Compound  Space group  Case  Theory  Lattice thermal conductivity along the a axis within a single 100 nm grain [W/mK]  Phonon thermal conductivity in the b direction inside one 100 nm grain [W/mK]  Intragrain lattice thermal conductivity along c for a grain size of 100 nm [W/mK]
GdV(PO4)2  C2, monoclinic  600 K  r²SCAN+U  1.5  2.2  1.5
Zn2SiO4  I-42m, tetragonal  300 K  r²SCAN  7.9  7.9  10
In2TeSe4  I4/m, tetragonal  600 K  r²SCAN+rVV10  1.0  1.0  1.4
BaRhSbO6  P312  at 300 K  r²SCAN  4.4  4.4  2.0